At the r2SCAN+rVV10 level, KTaSe3 [Pna2_1] shows a magnetic moment of 0.0 μB per atom.
At the r2SCAN+rVV10 level, K3AlBi2 [Ibam] shows a magnetic moment of 0.0 μB per atom.
At the r2SCAN+rVV10 level, HfZrBr4F2 [P2/m] shows a magnetic moment of 0.0 μB per atom.
According to r2SCAN, CeNi2Al5 [Immm] has a magnetic moment of 0.0 μB per atom.
At the r2SCAN level, Mg2Co2O(OH)7 [Pm] (remark: the magnetic order is undecided) shows a magnetic moment of 0.2 μB per atom.
At the r2SCAN+rVV10 level, CsLiPt [P6_3/mmc] shows a magnetic moment of 0.0 μB per atom.
According to r2SCAN+rVV10, Pd3SeS5 [P2_1] has a magnetic moment of 0.0 μB per atom.
According to r2SCAN+U, CuV2O6 [P2_1/c] has a magnetic moment of 0.0 μB per atom.